Computed values

1. Br1 Cu1 Kr1 (P4/nmm): DFT-r2SCAN r2SCAN high-frequency relative permittivity 3.04
2. pyrite-type zinc disulfide: DFT-r2SCAN r2SCAN high-frequency relative permittivity 7.54
3. lithium scandate (LiScO2) (I4_1/amd): DFT-r2SCAN r2SCAN high-frequency relative permittivity 3.94
4. Be4 N4 Sr3 Te1 (P4/nbm): DFT-r2SCAN r2SCAN high-frequency relative permittivity 5.40